| Formula | Symmetry | Case | Theory | Result |
|---|---|---|---|---|
| Sn$_4$Cu$_2$AuCo | P2/m | - | SCAN | electronic DOS in a window of about ±0.2 eV centered on the Fermi energy 0.443 states/eV per atom |
| CaSn2ZnO4 | I4mm | -1% biaxial strain in the (001) plane | PBE+D3(BJ) | a-axis lattice constant 5.502 Å; cell length c 9.246 Å; density 4.827 g/cm3; average nearest-neighbor distance ⟨d$_{NN}$⟩ 2.083 Å; shortest center-to-vertex distance in the Zn coordination polyhedron 1.998 Å; maximum distance from Zn to its first-shell neighbors 1.998 Å |